{"compound": "beta-Bi2O3", "method": "r²SCAN for the defects, against the other code's G0W0 band edges", "n-type doping limit below G0W0's conduction-band bottom [eV]": -0.04}